formula  symmetry  system  theory  remark  ionization potential [eV]
Pb3Sn2Se5  Immm  (100) surface, 8.5 Å film  GAM  -  4.35
ScAg2InO4 (scandium silver indium oxide)  P-3m1, no. 164  (10-10)-oriented surface, film thickness 14.0 Å  DFT-PBEsol  -  5.46
GeO2  -  (001)-oriented film, approximately 10 Å thick  DFT-HSE06  -  8.83
Co2V2O7 (cobalt vanadium oxide)  C2/m, no. 12  (010)-oriented surface, film thickness 12.7 Å  DFT-HSE06  doubtful  7.15
HfPt2S3Se3  -  freestanding sheet  DFT-HSE06  doubtful  6.18
BaMg2Bi2  I4/mmm  (101) surface, 17.6 Å film  revTPSS  -  4.29
Tl2PtCl6 (thallium platinum chloride)  Fm-3m, no. 225  (111)-oriented surface, film thickness 5.6 Å  DFT-r2SCAN  -  7.00
KInGe2O6  C2/c  (001) surface, 8.2 Å film  r2SCAN+D3(BJ)-ATM  -  6.01
CdCl2OPb  P21/c, no. 14  (010)-oriented surface, film thickness 6.0 Å  HSEsol  -  7.87
K6O2Se  P-31m, no. 162  (11-20)-oriented surface, film thickness 3.4 Å  DFT (LDA)  -  2.08
orthorhombic CKN  Pmmn, no. 59  (001)-oriented surface, film thickness 15.8 Å  DFT-r2SCAN  -  6.71
Ga2In3P4Sb  Cm, no. 8  (010)-oriented surface, film thickness 4.1 Å  HISS  -  6.01